Computed values

We ran DFT-r2SCAN on a platinum-for-ruthenium substitution (Pt_{Ru}) in WRuNi2 (#123) (1 of 8 replaced) and found that its unit cell dimension a is 3.648 angstrom, its c is 3.772 angstrom, its mean dopant–neighbour distance over the 12 closest atoms is 2.632 angstrom and its relative variation of the volume per atom is 0.519 %.

We ran DFT-r2SCAN on a (100) film of Y2Au2Pb (about 8 Å thick, with Cd for the outermost Au) and found that its N(E) within ~0.2 eV of E_F is 0.553 states/eV per atom.

When Nb4NiInC2 (P-6m2) is calculated with DFT-HSE06, the N(E) within ~0.4 eV of E_F is 0.361 states/eV per atom.

We ran DFT-PBEsol on the (11-20) surface of ZrTiNi2Ge2 (R3m) (6.0 Å film) and found that its computed E_gap is 0.00 eV.